Calculated properties

compound & space group & case & theory & result & measured \\
\hline
SrGa2As2 & P2/m & - & HSE & calculated direct gap Eg^dir 0.83 eV; calculated energy gap including spin-orbit interaction 0.82 eV; mass density 5.11 g/cm3; signed distance to the hull of all other phases (positive above) -19 meV per atom & density 5.175 g/cm³ (monoclinic, 200 K, X-ray density) \\
Mg2ScSbO6 & R3 & neutral Sb vacancy (V_Sb), Sb-rich chemical potentials & r²SCAN+rVV10 & formation energy 12.22 eV & - \\
(010) CaPdZn surface & Pnma & - & the study of adsorption in the RPA (on RPBE's orbitals and structures) & RPA energy of H at the top site relative to its most stable non-top site 0.28 eV & - \\
La4ThN5 & I4/m & - & r²SCAN & bulk modulus 139 GPa & - \\
RbHfF5 & Cmce & - & DD-RSH-CAM with spin-orbit coupling & calculated band-gap energy 13.18 eV & - \\
LaPt2Si2 & P4/nmm & neutral Pt vacancy (V_Pt), Pt-rich chemical potentials & r²SCAN & formation energy 1.88 eV & - \\
FeNbO4 & C2/m & - & HSE & maximum magnetic moment on an individual atom 3.97 Bohr magnetons; volume magnetization μ0M 0.00 T; ferromagnetic stabilization energy relative to the lowest competing magnetic order -77 meV per magnetic atom & - \\
hcp Hf & P63/mmc & dilute Pd solute & r²SCAN & enthalpy of solution of Pd substituting for Hf -0.40 eV; solution energy of Pd on the Hf site at saturation 1.14 eV; Pd_Hf defect relaxation volume ΔV_rel -9.5 Å³ & - \\